Calculated properties

PbCdSeTe [Amm2] by DFT (r2SCAN) → DOS near E_F (about ±0.2 eV) 0.089 states/eV per atom
MoNbCN [P4/mmm] by DFT-PBEsol → DOS near E_F (about ±0.2 eV) 0.632 states/eV per atom, average v_F 5.266 10⁵ m/s